Nb2VAu9 (P-3m1, trigonal) by HSE (remark: doubtful: the cell and its end members may not have kept one structure) → mixing energy relative to VAu3 and NbAu3 in the Pm-3m structure -76.15 meV per atom
NbV2Au9 (P-3m1, trigonal) by GGA-PBEsol (remark: doubtful: the cell and its end members may not have kept one structure) → mixing energy relative to VAu3 and NbAu3 in the Pm-3m structure -4.583 meV per atom